| formula | space group | case | method | result |
|---|---|---|---|---|
| D022 vanadium trialuminide | I4/mmm | - | MS-B86bl | electronic density of states near the Fermi level (within about 0.4 eV) 0.258 states/eV per atom |
| Ti8Al2CN5 | P-3m1 | O_N (site 3 of 3), doped with 20% oxygen | SCAN+rVV10 | electronic density of states near the Fermi level (within about 0.4 eV) 0.365 states/eV per atom |
| La4BiAsSe2 | P2/m | neutral Se vacancy (site 1 of 2), 32-atom cell | DFT-PBEsol | electronic density of states near the Fermi level (within about 0.4 eV) 0.535 states/eV per atom |
| Ti4ZnN3 | P63/mmc | Bi substituting for Ti (6-fold site), 3.12% Bi | DFT-PBEsol | electronic density of states near the Fermi level (within about 0.4 eV) 0.474 states/eV per atom |
| Ru5CuAl6 | Immm | neutral O_i, 24 atoms per supercell | vdW-DF-C09 | electronic density of states near the Fermi level (within about 0.4 eV) 0.458 states/eV per atom |
| beta-niobium hemicarbide | - | Mn_Nb, 1 out of 18 | DFT-HSE06 | electronic density of states near the Fermi level (within about 0.4 eV) 0.348 states/eV per atom; near-EF spin polarization 0.98 %; total spin moment per cell 2.319 μ_B; largest on-site spin moment 3.611 μ_B |
| Ta2Pd | Fmmm | - | rev-vdW-DF2 | electronic density of states near the Fermi level (within about 0.4 eV) 0.775 states/eV per atom |
| Nb3Zn | Pm-3n | Ga_Zn, 1 out of 8 | DFT-HSE06 | electronic density of states near the Fermi level (within about 0.4 eV) 0.945 states/eV per atom |
| HfAgZn | P-62m | - | optB88-vdW | electronic density of states near the Fermi level (within about 0.4 eV) 0.583 states/eV per atom |
| paramelaconite (Cu4O3) | - | Cd_Cu (4-fold site), 1 out of 16 | DFT-PBEsol | electronic density of states near the Fermi level (within about 0.4 eV) 0.344 states/eV per atom; near-EF spin polarization -4.05 %; total spin moment per cell 2.302 μ_B; largest on-site spin moment 0.404 μ_B |
| ordered Mg0.5Hg0.5SnSe2 | P2/m | neutral Mg_Sn (site 1 of 2), 32 atoms per supercell | SG4 | electronic density of states near the Fermi level (within about 0.4 eV) 0.190 states/eV per atom |
| Ti3Pd2Al2 | R-3m | - | DFT-HSE06 | electronic density of states near the Fermi level (within about 0.4 eV) 0.296 states/eV per atom; near-EF spin polarization 25.13 %; largest on-site spin moment 1.334 μ_B |